Computed values

formula, space group, system, theory, density of electronic states g(E) within roughly 0.4 eV on either side of the Fermi level [states/eV per atom]
Mo2ReS5Te, Cm, "Bi substituting for Te, 1 in 4", HSE06+D3(BJ), 0.148
triclinic La3Pt3Ge, P-1, "neutral lanthanum vacancy (V_La) (7-fold site), 28-atom cell", r²SCAN+rVV10, 0.648
body-centered cubic gold, -, "substitutional sodium impurity (Na_Au), 1 in 32", DFT (LDA), 0.259
PdIn, P6/mmm, -, DFT (PBEsol), 0.389